Calculated properties

Calculations on an Al atom (in C2H6Al; bonded to 2 C, and to 2 F of the surface) of reacted AlMe3 (split into C2H6Al (on F) and CH3 (on Al)) on a-Al2O3 (7.2 F/nm²) (coverage 0.90 per nm²) with r2SCAN ΔSCF on r2SCAN+rVV10 geometries (remark: not checked against measurements; one small patch, and a learned potential made the glass; the surface is metastable, as it has a lower form; other products may be lower) yield a XPS chemical shift of Al 2p3/2 with respect to Al bound to 3 C in gaseous trimethylaluminium of 1.53 eV, an initial-state part of the Al 2p3/2 shift (relative to Al bonded to 3 C in gaseous AlMe3) of 2.13 eV and a final-state (screening) part of the Al 2p3/2 shift (relative to Al bonded to 3 C in gaseous AlMe3) of -0.60 eV.
With r2SCAN-D4//ωB97X-D3(BJ), we obtain for the gas-phase dissociative ionization e⁻ + AsH2(NHMe) → AsH(NHMe)⁺ + H + 2 e⁻ (remark: not checked against measurements) a thermochemical threshold at 0 K of 9.88 eV.